Computed values

We ran HSE06-D3(BJ)//r2SCAN+rVV10 on the reaction Mo(PhEt)2 → C16H19Mo* + H* (by C-H scission; Mo(PhEt)2 = bis(ethylbenzene)molybdenum) on amorphous MoO3 with 4.1 OH/nm² (model of the native oxide on Mo) (1.46 nm² surface unit cell) (remark: r2SCAN+rVV10 missed its lab check on barriers; a higher saddle may lie on the way; a lower path may exist; one patch of a glass that a learned potential made) and found that its activation energy Ea referenced to the adsorbed state is 2.32 eV and its transition-state energy relative to the separated reactants is -0.21 eV.
When the reaction Y(MeCp)3 → C18H20Y* + H* (by C-H scission, on the surface's metal atoms; Y(MeCp)3 = tris(methylcyclopentadienyl)yttrium) on clean (100)-oriented TiN surface (1.16 nm² supercell, gas pressure 10 Pa) is calculated with transition-state theory on rev-vdW-DF2//r2SCAN+rVV10 (remark: this method missed its lab check on sticking probabilities; assumes that the H is carried off), the log10 of the net rate per site in s⁻¹ at 150 °C, ignoring competing reactions is -2.8, the log10 of the net rate per site in s⁻¹ at 250 °C, ignoring competing reactions is -2.4, the log10 of the net rate per site in s⁻¹ at 350 °C, ignoring competing reactions is -2.2 and the log10 of the net rate per site in s⁻¹ at 450 °C, ignoring competing reactions is -2.0.
When the initial uptake of tetrakis(dimethylamido)hafnium with no inhibitor on bare W(110) versus hydroxylated rutile SnO2(110), with 4.7 terminal OH and 4.7 bridging OH per nm² (precursor gas at 10 Pa) is calculated with transition-state theory on r2SCAN+rVV10 (no better than guessing on published processes) (remark: this method missed its lab check on sticking probabilities; first steps on ideal surfaces, not a film's selectivity; this approach missed its lab check on selectivity; uptake on SnO2 may be too high; uptake on W(110) may be too high), the log10 uptake rate on W(110) minus log10 uptake rate on SnO2 at 150 °C is 0.0, the log10 uptake rate on W(110) minus log10 uptake rate on SnO2 at 250 °C is 0.0 and the log10 uptake rate on W(110) minus log10 uptake rate on SnO2 at 350 °C is 0.0.
We ran r2SCAN+rVV10 on the reaction MoCl4* + H2 → MoHCl3* + HCl on amorphous WO3 with 4.1 OH per nm² (a model of tungsten's native oxide), carrying the product of O-H* + MoCl5 → O-MoCl4* + HCl (1.46 nm² cell) (remark: one patch of a glass that a learned potential made; the precursor's own reaction is doubtful) and found that its H–Cl separation at the saddle point for the bond that forms is 1.33 Å, its Mo–H separation at the saddle point for the bond that forms is 1.71 Å, its H-H distance at the transition state, for a bond that the reaction breaks is 1.47 Å, its dTS(Mo–Cl) of the bond cleaved in the reaction is 2.75 Å, its minimum possible magnitude of the transition state's imaginary frequency is 451 cm^-1 and its ZPE correction to the transition-state energy, relative to the separated reactants is 0.10 eV.
When bis(cyclopentadienyl)cobalt adsorbed on clean Mo(110) (1.12 nm² surface unit cell) is calculated with r2SCAN+rVV10 (remark: crowded by its periodic images; the adsorbed molecule has a nearly broken bond), the nearest-neighbor distance from the molecule's Co to surface Mo is 2.34 Å, the nearest-neighbor distance from the molecule's C to surface Mo is 2.15 Å, the percentage elongation of the most stretched Co-C bond of the adsorbate is 67 % and the Bader net charge of the adsorbate is -2.08 e.
When the reaction Ru(tmm)(CO)3 → Ru(tmm)(CO)2* + CO (Ru(tmm)(CO)3 = tricarbonyl(trimethylenemethane)ruthenium) at a full inhibitor layer of butylphosphonic acid (bound by BuPO3H2 + OH* → PC4H10O3* + H2O; 4.7 per nm²) on amorphous Ta2O5 surface with an OH density of 4.7 nm⁻² (1.27 nm² supercell, gas pressure 10 Pa) is calculated with transition-state theory on rev-vdW-DF2//r2SCAN+rVV10 (remark: not checked against measurements; a structure isn't fully relaxed; from a constrained structure, not a true saddle; one patch of a glass that a learned potential made; other bonds change too; the final products' energy is unknown; the inhibitors move aside, over an unknown barrier; the slab has a lower form; with estimated vibrations), the log10 of the net rate per site in s⁻¹ at 150 °C, ignoring competing reactions is -114.8, the log10 of the net rate per site in s⁻¹ at 250 °C, ignoring competing reactions is -93.0 and the log10 of the net rate per site in s⁻¹ at 350 °C, ignoring competing reactions is -78.2.
We ran transition-state theory on optB88-vdW//r2SCAN+rVV10 on the reaction C2H5O* + H2O → EtOH + OH* at a full inhibitor layer of ethanol (bound by EtOH → C2H5O* + H*; 5.1 per nm²) on pristine C54-TiSi2(001) (1.57 nm² supercell, gas pressure 10 Pa) (remark: r2SCAN+rVV10 missed its lab check on layers' densities and losses; a barrierless path may exist; other bonds change too; the reference surface relaxed to a lower form; the saddle may be that of another motion; the slab has a lower form; the surface rearranged as it relaxed) and found that its log10 of the backward rate constant (s⁻¹) at 250 °C is 12.0.
We ran rev-vdW-DF2//r2SCAN+rVV10 on the reaction O-H* + HfCp(NMe2)3 → O-Hf(C5H5)(NMe2)2* + HNMe2 (HfCp(NMe2)3 = (cyclopentadienyl)tris(dimethylamido)hafnium) at a full inhibitor layer of 1-octanethiol (bound by OctSH + OH* → C8H17S* + H2O; 4.2 per nm²) on amorphous HfO2 surface with an OH density of 6.7 nm⁻² (1.19 nm² surface unit cell) (remark: not checked against measurements; from a constrained structure, not a true saddle; one patch of a glass that a learned potential made) and found that its transition-state energy relative to the separated reactants is 12.45 eV, its activation energy Ea referenced to the adsorbed state is 13.08 eV and its ΔETS, inhibited minus uninhibited surface, each at its best site is 13.85 eV.
We ran transition-state theory on r2SCAN+rVV10 on the reaction Ir(MeCp)(chd) → Ir(chd)* + MeCp* (Ir(MeCp)(chd) = (1,3-cyclohexadiene)(methylcyclopentadienyl)iridium) at a full inhibitor layer of aniline (bound by aniline → C6H6N* + ½ H2; 5.4 per nm²), less one molecule per cell, on clean Cu(111) (1.48 nm² supercell, gas pressure 10 Pa) (remark: not checked against measurements; a surface atom is drawn up, over an unknown barrier; from a constrained structure, not a true saddle; the inhibitors move aside, over an unknown barrier; with estimated vibrations) and found that its log10 of the pre-exponential factor for the reaction from the adsorbed state in s⁻¹ at 250 °C is 13.8 and its log10 of the forward rate constant from the adsorbed state (s⁻¹) at 250 °C is -17.0.
When the reaction MoO2(acac)* + H2 → MoHO(OH)(acac)* on Cu2O(100) with 5.6 bridging OH per nm² (a model of copper's native oxide), carrying the product of O-H* + MoO2(acac)2 → O-MoO2(acac)* + Hacac (1.43 nm² supercell, gas pressure 10 Pa) is calculated with transition-state theory on r2SCAN+rVV10 (remark: not checked against measurements; the precursor's own reaction is doubtful; the product can fall back, so it assumes a further step that takes 1 s; with estimated vibrations), the log10 of the net rate per site in s⁻¹ at 150 °C, ignoring competing reactions is -15.2, the log10 of the net rate per site in s⁻¹ at 250 °C, ignoring competing reactions is -14.4, the log10 of the net rate per site in s⁻¹ at 350 °C, ignoring competing reactions is -13.9 and the log10 of the net rate per site in s⁻¹ at 450 °C, ignoring competing reactions is -13.6.
We ran transition-state theory on r2SCAN+rVV10 on bis(ethylcyclopentadienyl)ruthenium adsorbed on a full inhibitor layer of 1-octanethiol (bound by OctSH → C8H17S* + ½ H2; 5.7 per nm²) on clean Ru(0001) (1.57 nm² supercell, gas pressure 10 Pa) (remark: not checked against measurements; with estimated vibrations) and found that its log10 of the fractional coverage of physisorbed or chemisorbed intact molecules in equilibrium with the gas at 250 °C, not counting reactions is -10.9.
We ran transition-state theory on r2SCAN+rVV10 on (cyclopentadienyl)tris(dimethylamido)hafnium adsorbed on a full inhibitor layer of (dimethylamino)dimethyl(octyl)silane (bound by SiMe2(nOct)(NMe2) + H* → SiC10H23* + C2H7N; 2.8 per nm²), less one molecule per cell, on amorphous SiO2 surface with an OH density of 4.1 nm⁻² (1.45 nm² supercell, gas pressure 10 Pa) (remark: not checked against measurements; a better pose may have been missed; one patch of a glass that a learned potential made; the reference layer relaxed to a lower form; the slab has a lower form; with estimated vibrations) and found that its log10 of the fractional coverage of physisorbed or chemisorbed intact molecules in equilibrium with the gas at 250 °C, not counting reactions is -8.0.